DFT results

Ti2Cr [#63] (at 2 GPa) was studied in HSE, where its theoretical E_gap equals 0.00 eV.

In experiments on CdS0.8Te0.2 (alloy, wurtzite, P63mc), the optical gap is 2.0 eV (film, direct allowed transition, optical transmission). Cd5S4Te [I-4m2] was studied in HISS, where its theoretical E_gap equals 1.70 eV.

Within GW (G₀W₀@HSE06), OsTeSe [Pmn21] is found to have a theoretical E_gap of 1.01 eV.

Within HSE, Zr3W [#71] (using the Ta3W cell parameters) is found to have a theoretical E_gap of 0.00 eV.

Within HSE06+D3(BJ), 3R-TaS2 [R3m] (+1% biaxial strain in the (0001) plane) is found to have a theoretical E_gap of 0.00 eV.

Within r²SCAN, MgAuAl [Cmcm] is found to have a theoretical E_gap of 0.00 eV.

Within WC, MgHgS2 [C2/m] is found to have a theoretical E_gap of 1.53 eV.

K2SnGeTe4 [Fmm2] was studied in EV93, where its theoretical E_gap equals 0.52 eV.

Within optB88-vdW, ZrNbTi2Ge2 [#107] is found to have a theoretical E_gap of 0.00 eV.

Within HSE, KGeSb [#186] is found to have a theoretical E_gap of 0.75 eV.

MgCd2S2Te [#156] (at 6 GPa) was studied in HISS, where its theoretical E_gap equals 1.37 eV.

ordered Sc0.25Al0.75N [#156] was studied in DD-r2SCANH, where its theoretical E_gap equals 4.78 eV.